{"formula": "monoclinic Al2O3(100) deposited on tetragonal MgF2(100)", "xc": "r2SCAN+rVV10", "work of separation [J/m²]": 1.00, "shortest distance across [Å]": 1.84, "interface dipole [eV]": -1.06}